{"compound": "titanium(IV) oxide (TiO2)", "space_group": "P3221", "experimental value": "TiO2 (rutile, P42/mnm): density = 4.3 g/cm³ (specific gravity)", "method": "PBEsol", "cell length a [Å]": 5.705, "length of lattice vector c [Å]": 6.266, "density [g/cm3]": 2.253, "average nearest-neighbour interatomic distance [Å]": 1.806}
{"compound": "BeHg2S2Se", "space_group": "P3m1", "method": "MACE-MPA-0 (machine-learned potential)", "V/N [A^3/atom]": 23.3}
{"compound": "Cl2N2NiZn", "space_group": "Amm2", "system": "6 GPa", "method": "rev-vdW-DF2", "remark": "doubtful: the average over energy may be far from the value at the Fermi level itself, and can even change the other way", "average DOS within approximately ±0.2 eV of the Fermi level [states/eV per atom]": 0.412}
{"compound": "C3Ge3Si5Zr", "space_group": "P3m1", "method": "PBE", "remark": "doubtful: it includes the strain energy of another functional's geometry", "ΔE_f [eV atom⁻¹]": 0.22}
{"compound": "GeSb2Se4", "system": "sheet", "method": "LDA", "remark": "doubtful", "EA [eV]": 5.82}
{"compound": "alpha-silver antimony disulfide", "space_group": "C2/c", "experimental value": "band gap = 1.7 eV (miargyrite)", "method": "HSE06", "calculated E_g [eV]": 2.10}
{"compound": "TaOTe", "space_group": "Pmn21", "method": "PBEsol", "ΔE_f [eV atom⁻¹]": -1.25}
{"compound": "Al2AsIn6N7", "space_group": "Cm", "method": "PET-OMAD-S (machine-learned potential)", "B_0 [GPa]": 122}
{"compound": "C2SiZr", "space_group": "R3m", "method": "HSE06@PBE", "calculated E_g [eV]": 1.77}
{"compound": "AlO3V", "space_group": "R3c", "system": "spin-unpolarized", "method": "PBEsol", "calculated E_g [eV]": 0.00}
{"compound": "AuCu3-type In3Sc", "space_group": "Pm-3m", "method": "PET-OMAD-S (machine-learned potential)", "G_VRH [GPa]": 26.52, "Young's modulus E in the Hill approximation [GPa]": 69.76, "C11 [GPa]": 95.53, "C12 [GPa]": 46.62, "C44 [GPa]": 27.99, "Poisson's ratio (Voigt–Reuss–Hill average)": 0.315}
{"compound": "CrPdOSe", "space_group": "Pm", "system": "+0.8% uniaxial strain along [001]", "method": "LDA", "average DOS within approximately ±0.4 eV of the Fermi level [states/eV per atom]": 0.654, "largest on-site spin moment [Bohr magnetons]": 1.707, "strain energy [meV per atom]": 0.499, "applied uniaxial stress (σ > 0 for tension) [GPa]": 1.656}